MFM capacitor at V = 0 (film: Pca21 Hf₀.₅Zr₀.₅O₂ (111), both electrodes: Ru (0001)), 6 cation planes thick, ordered alloy, hcp Ru strained to fit the film, abrupt single-domain model, polarization counted from cubic fluorite, polarized from bottom to top, with one O vacancy just under cation plane 2 from the bottom (by its place in the cubic fluorite), on a site that is fourfold in the bulk, one per 45 Å², neutral cell by PBEsol on r²SCAN+rVV10 geometries (remark: not checked against measurements) → uncorrected vacancy formation energy referenced to O₂ at 0 K 5.75 eV
single gas-phase pair of neutral Ne and In atoms, interaction energy as a fraction of the bare internuclear repulsion, lowest state identified by scalar-relativistic r²SCAN (remark: not checked against measurements) → screening function at r = 1.8 Å 0.000696, screening function at r = 2 Å 0.000360, screening function at r = 2.2 Å 0.000187, screening function at r = 2.4 Å 9.5e-05, screening function at r = 2.6 Å 4.54e-05, screening function at r = 2.8 Å 1.89e-05
amorphous oxide with a metal composition of In:Ga:Zn = 2:1:1, In atom (bonded to 6 O at 2.14 to 2.26 Å) (the lower in coupling of 2 such), defect-free, melt-quenched sample 3 by HSE06 on r²SCAN geometries (remark: such values missed their lab check, which had only other elements; a learned potential made the glass) → quadrupole coupling constant C_Q of ¹¹⁵In -139 MHz
amorphous Ta₂O₅ surface bearing 4.7 OH groups per nm², MoO2Cl2 adsorbed, A = 1.27 nm² per cell by r²SCAN+rVV10 (remark: not checked against measurements; includes a surface proton's move; one patch of a glass that a learned potential made; the slab has a lower form) → adsorption energy of the intact molecule, negative when bound -1.77 eV
the aqueous reaction H3PO4 + SiH2(OSiH3)2 → P(O)(OH)2(OSiH2OSiH3) + SiH3(OH), undissociated molecules at 1 mol/L in pure water, no explicit solvent by ωB97M-V/SMD//B3LYP-D4 (remark: checked against only a few measurements) → reaction Gibbs energy ΔrG at 25 °C 10.6 kJ/mol, reaction energy (electronic, no ZPE or thermal corrections) 2.7 kJ/mol
Y–O scission reaction between H₃PO₄ and a water-solvated yttrium silicate cluster (Y(OH)₂(H₂O)-OSi(OH)₃), 3 additional explicit water molecules, 1 M etchant, pathway in which the metal first binds the incoming group by ωB97M-V/C-PCM//B3LYP-D4 (remark: this method missed its lab check; the change with temperature is unreliable; rough, as its top isn't a saddle; the metal has fewer neighbors than in many solids, so may react far more easily than its film; the metal may hold too few waters; ωB97M-V's barriers on metals are below measured ones; forms with a further bridge, which can be much lower, were left out) → log₁₀(k_TST/s⁻¹) per bond (80 °C, [etchant] = 1 M) -1.2, log₁₀(k_TST/s⁻¹) per bond (160 °C, [etchant] = 1 M) 1.3
single Ta adatom on a free-standing pristine 1H-WSe₂ monolayer by rev-vdW-DF2 on r²SCAN+rVV10 geometries (remark: the same calculation in r2SCAN+rVV10 missed its lab check; a lower state that displaces an atom of the sheet isn't counted) → binding energy at the global-minimum site with respect to the free atom, positive if bound 2.76 eV
InGaZnO₄ (amorphous, quench rate = 270 K/ps), O atom (bonded to 1 In and 3 Zn; 3.68 Å from the defect) at interstitial H (charge +1; as a hydroxyl; nearest metals In at 2.7 Å, Zn at 2.8 Å, In at 2.8 Å, In at 3.1 Å and In at 3.1 Å) by r²SCAN (remark: not checked against measurements; a learned potential made the glass; includes a lasting rearrangement of the glass; without the cell's charged background, about 0.2 eV higher per unit of positive charge; with the core hole its sign may differ) → O 1s binding energy shift in the initial-state approximation, relative to the O mean in the pristine film 0.36 eV, defect-induced initial-state shift in the O 1s binding energy of the same atom 0.04 eV
In-Ga-O in the amorphous phase (In:Ga at. ratio 3:1), O atom (bonded to 2 In and 1 Ga; 3.67 Å from the defect) at an O vacancy (charge 0; the missing O was bonded to 4 In; nearest metals In at 1.8 Å, In at 2.2 Å, In at 2.3 Å, In at 2.4 Å and Ga at 3.6 Å) by HSE06 on r²SCAN geometries (remark: such values missed their lab check; a learned potential made the glass) → ¹⁷O C_Q 6.32 MHz
the reaction AlH3* → AlH2* + H* on Al-terminated Al3Ta(110) by harmonic transition-state theory on r²SCAN+rVV10//rev-vdW-DF2 (remark: the same calculation in rev-vdW-DF2 missed its lab check on barriers) → log10 k_fwd (s⁻¹) at 200 °C 5.8, log10 k_fwd (s⁻¹) at 300 °C 7.2, log10 k_fwd (s⁻¹) at 400 °C 8.2, log10 of the reactive sticking coefficient at 300 °C 0.0
layered hexagonal GaN alloyed with Y (33.3% of the cation sublattice), flat layers imposed, epitaxially strained to the (0001) plane of the wurtzite phase at +3% biaxial strain, single Ga₃₂Y₁₆N₄₈ SQS by r²SCAN+rVV10 → Ga effective coordination number 3.5, mean interatomic distance from Ga to its bonded neighbors 1.960 angstrom, Y effective coordination number 4.5, mean interatomic distance from Y to its bonded neighbors 2.247 angstrom, N effective coordination number 3.3, mean interatomic distance from N to its bonded neighbors 2.018 angstrom
α-cristobalite SiO₂(101) surface with a single-silanol density of 4.9 nm⁻², reaction O-WF5* + H2O2 → O-WF4(OOH)* + HF (co-reactant's ligand exchange; following O-H* + WF6 → O-WF5* + HF; the grafted W is bonded to one O of the surface), A = 1.63 nm² per surface cell by transition-state theory on HSE06-D3(BJ)//r²SCAN+rVV10 (remark: r2SCAN+rVV10 missed its lab check on barriers; a lower path may exist; the products lie above the transition state) → log10[k(300 °C)/s⁻¹], starting from the adsorbed state 2.2, log10[k(400 °C)/s⁻¹], starting from the adsorbed state 3.4
atomic S adsorbed on Ru(0001), with a quarter layer of O in hcp hollows (2×2), adsorbate density 0.99 nm^-2 by RPBE (remark: not checked against measurements) → adsorption energy E_ads (negative = exothermic) -4.75 eV
gaseous InMe2, name: dimethylindium by binary-encounter-Bethe (BEB) theory on Hartree-Fock orbitals with an ωB97M-V threshold (remark: not checked against measurements) → total electron-impact ionization cross section at the peak 10.7 Å², peak position of the electron-impact ionization cross section 70 eV
decomposition of surface-bound OC(O)CC(O)CF₂O to surface-bound OC(O)CC(O)CFO and fluorine adatom on Cu(111) by rev-vdW-DF2 (remark: this method missed its lab check) → activation energy from the adsorbed reactant 0.12 eV
lone Zr adatom on pristine Si(100) (asymmetric dimers, p(2×2) periodicity) by transition-state theory on rev-vdW-DF2 (remark: the same calculation in r2SCAN+rVV10 missed its lab check on barriers; assumes that the spin changes freely along the path; the prefactor is assumed, and may be tenfold off) → site-to-site jump frequency per path along the easiest direction at 25 °C 3.9e-19 s⁻¹, site-to-site jump frequency per path along the easiest direction at 100 °C 9.1e-13 s⁻¹, site-to-site jump frequency per path along the easiest direction at 250 °C 1.8e-05 s⁻¹, site-to-site jump frequency per path along the easiest direction at 400 °C 0.21 s⁻¹
the reaction CH3NHCHCH2* → CH3NHCCH2* + H* on Co(0001) by RPBE//rev-vdW-DF2 (remark: not checked against measurements) → energy of reaction with all species adsorbed separately 0.00 eV
halite-type Ga₀.₇₅Sc₀.₂₅N with yttrium replacing 8.33% of the host cations, zero external stress, random alloy modelled by one Ga₃₂Sc₁₂Y₄N₄₈ SQS by r²SCAN+rVV10 → Ga effective coordination number 5.7, mean interatomic distance from Ga to its bonded neighbors 2.133 angstrom, Sc effective coordination number 5.9, mean interatomic distance from Sc to its bonded neighbors 2.206 angstrom, Y effective coordination number 5.9, mean interatomic distance from Y to its bonded neighbors 2.294 angstrom
gas-phase reaction Sn(NiPr2)4 → Sn(NHiPr)(NiPr2)3 + propene by PBE0-D3(BJ) (remark: not checked against measurements) → one-step activation enthalpy at 298 K 251.3 kJ/mol, one-step activation entropy at 298 K and 1 bar -3 J/(mol K)
Cu in place of Co at the Σ = 5 (310) symmetric tilt grain boundary (tilt axis [001]) in fluorite CoSi₂, most favorable segregation site, 1 solute per 0.89 nm² by r²SCAN → r_min(Cu–Si) measured from the solute 2.42 angstrom, r_min(Cu–Co) measured from the solute 2.51 angstrom, Cu solute charge from Bader analysis -0.02 e, atomic volume of the Cu solute (Voronoi) 13.6 Å^3
amorphous oxide with a metal composition of In:Ga:Zn = 5:1:6, In atom (bonded to 5 O and 1 H; to 6 O without the defect; 2.30 Å from the defect) at an O vacancy holding one H (charge +1; as H on metal; the missing O was bonded to 4 In; nearest metals In at 1.9 Å, In at 2.3 Å, In at 2.3 Å, In at 2.4 Å and In at 3.8 Å) by HSE06 on r²SCAN geometries (remark: such values missed their lab check, which had only other elements; a learned potential made the glass) → quadrupole coupling constant C_Q of ¹¹⁵In -281 MHz
CHC* on Si-terminated IrSi(011) (axis setting b < a < c), in-plane cell area 1.57 nm² by rev-vdW-DF2 (remark: not checked against measurements; the surface itself rearranges; lies above a mixture of thinner and denser layers in rev-vdW-DF2) → mean energy of formation per adsorbate from CH₄(g) and H₂(g) at 6.4 per nm² 3.63 eV, mean energy of formation per adsorbate from CH₄(g) and H₂(g) at 11.4 per nm² 3.97 eV
(3-aminopropyl)triethoxysilane adsorbed on β-Si3N4(0001) with 6.0 F and 6.0 NH per nm², molecular adsorption, coverage 0.67 nm⁻² by HSE06-D3//r²SCAN+rVV10 (remark: not checked against measurements) → adsorption energy E_ads (negative = exothermic) -0.99 eV
aqueous reaction in which the HO₂⁻ anion oxidizes the silicon–germanium bond of the SiGe model cluster SiH(GeH₃)₂-GeH₃, 3 additional explicit water molecules, 1 M etchant, stepwise oxidation by ωB97M-V/SMD//B3LYP-D4 (remark: this method missed its lab check) → ΔG(separated reactants → reactant complex) at 25 °C 21.4 kJ/mol, free energy of the Si–O bond-forming transition state TS1 relative to the isolated reactants at 25 °C 34.3 kJ/mol, free energy ΔG of the reaction intermediate referenced to infinitely separated reactants (adduct, 25 °C) 18.1 kJ/mol, G(TS2) − G(separated reactants) at 25 °C (TS2: Ge–O formation, Si–Ge and O–O cleavage) 63.3 kJ/mol, Gibbs free energy of the product complex relative to the separated reactants at 25 °C -406.5 kJ/mol